First-principles data

1. pyrite-type SiN₂, +1% uniaxial strain parallel to [110]: r2SCAN (remark: without LO-TO splitting) highest zone-center phonon frequency 1016 cm-1
2. Hf2WAl3 (R-3m), +3% uniaxial strain along [0001]: r2SCAN lattice constant a 5.220 Å, lattice constant c 13.49 Å, density 9.726 g/cm³, mean distance to the nearest neighbour 2.775 Å, shortest distance from W to its first shell of neighbours 2.707 Å, longest distance from W to its first shell of neighbours 2.707 Å
3. YCuGa₅ (No. 123): r2SCAN density 6.652 g/cm³, mean distance to the nearest neighbour 2.654 Å, lattice constant a 4.296 Å, lattice constant c 6.779 Å, mean distance from the Ga site to its first shell of neighbours 2.911 Å
4. Pd₃Si (No. 221): HISS bulk modulus 198 GPa
5. RbBiIn₂Cl₆ (No. 146): HSE06 elastic Debye temperature 77.67 K
6. CdZn₃Se₃Te (No. 25), +2.4% uniaxial strain parallel to [010]: r²SCAN-L theoretical band gap 1.09 eV
7. Hf₂SiGeO₈ (No. 119): PBEsol formation energy -3.01 eV/atom
8. Ti₅CN₄ (No. 187): MACE-MPA-0 (machine-learned potential) volume 10.0 Å³/atom
9. Ruddlesden-Popper Sr3Fe2O6 (I4/mmm): r2SCAN (remark: not the ground state) net magnetic moment 0.86 μB/atom
10. YTaN₂ (No. 194), at the lattice parameters of ScTaN₂: r²SCAN+SOC density of states within about 0.2 eV of the Fermi level 0.025 states/eV per atom
11. KLiZnTe₂ (No. 156): HSE06 volume 29.7 Å³/atom
12. Hf₂O (No. 58): HSE06 theoretical band gap 0.00 eV
13. Zr₅MoN₆ (No. 187): r2SCAN volume 11.7 Å³/atom
14. NbWAl (No. 63): r2SCAN volume 16.3 Å³/atom
15. Ba₂NF (No. 166): HSEsol+SOC theoretical band gap 1.82 eV
16. TiVGe (No. 139), +0.5% uniaxial strain parallel to [100]: LDA density of states within about 0.2 eV of the Fermi level 0.599 states/eV per atom